Calculated properties

As measured, unstrained SnS2 (2H, P-3m1) has a band gap of 2.2 eV (indirect). When berndtite (stannic sulfide) in P-3m1 (biaxially strained by -1% in the (0001) plane) is calculated with PBE+D3, the calculated electronic band gap is 1.21 eV.
Experiment gives unstrained ZnO (wurtzite, P63mc) a band gap of 3.2 eV. We ran GW (G0W0 from PBE) on zinc monoxide (biaxially strained by +1.2% in the (0001) plane) and found that its calculated electronic band gap is 1.96 eV.